First-principles data

Crystal, Space group, Method, Occupied Ta d-band center [eV]
TaNbC2, R-3m, r2SCAN, -5.18